Compound; System; Method; Remark; Energy change on moving the solute from a substitutional site in bulk Ru to the segregation site [eV]
hcp-Ru STGB (10-12)[1-210] with Rh solute; solute on the Ru site 3.4 Å away from the interface plane, boundary area of 0.69 nm² per solute atom; DFT (r2SCAN); this method missed its lab check; -0.02